Computed values

With r2SCAN+rVV10, we obtain for La4SiAsS2 (space group P2/m) an interband imaginary permittivity ε″ at 3 eV of 7.7 and an interband imaginary permittivity ε″ at 5 eV of 6.7.